Simulation summary

compound & space group & system & theory & result \\
\hline
hexagonal AgScO2 & P63/mmc & +1% isotropic strain within the (0001) plane & vdW-DF-cx & electron effective mass m* 0.57 m_0 \\
YPt5As & P4/mmm & - & HSE & calculated energy gap 0.00 eV \\
tetragonal Pt3PdHf2 & P4mm & lattice parameters set to Hf2PdAu3 values & r²SCAN & mean NN distance 2.793 angstrom; average nearest-neighbor distance at the 10-coordinate Pt site 2.888 angstrom \\
tetragonal CuIrY2C & P4/mmm & - & r2SCAN+SOC & formation energy from the elements -0.57 eV per atom \\
tetragonal Ca3BN3 & P4/mmm & - & HSE & calculated energy gap 1.42 eV \\
trigonal Be2HgSSe2 & P3m1 & - & GGA-PBEsol & elastic stiffness c13 44.04 GPa; elastic stiffness c33 168.1 GPa; elastic stiffness c44 29.62 GPa; Poisson's ratio (Voigt–Reuss–Hill average) 0.295; longitudinal sound speed in the polycrystalline material 4.361 km s⁻¹; polycrystalline shear wave velocity 2.353 km s⁻¹ \\
tetragonal ZnAgAu2 & P4/mmm & - & HISS & lowest zone-center optical phonon frequency (negative if imaginary) 64.61 cm⁻¹ \\
tetragonal Pd2V3 & I4/mmm & lattice parameters set to V3Au2 values & r²SCAN & density of states N(E) averaged over approximately EF ± 0.2 eV 0.901 states/eV per atom \\